Q: What does r²SCAN give for a tungsten atom occupying a bismuth lattice site in Sc2BiS [R-3m, rhombohedral] (1 of 7 replaced)?
A: The density of states within about 0.4 eV of the Fermi energy is 0.587 states/eV per atom.

Q: What does LDA give for Ir3B2 [Fdd2, orthorhombic] (remark: doubtful: it includes the strain energy of another functional's geometry)?
A: The formation energy from the elements is -0.15 eV atom⁻¹.

Q: What does WC give for the (100) NiAgCu2 surface [I4/mmm, tetragonal] (7.5 Å slab) (remark: doubtful)?
A: The density of states within about 0.2 eV of the Fermi energy is 0.637 states/eV per atom.

Task: estimate the PBEsol result for Se substituting for P (site 1 of 3) in W2P3 [C2/m] (1 in 18).
Answer: density of states within about 0.4 eV of the Fermi energy 0.360 states/eV per atom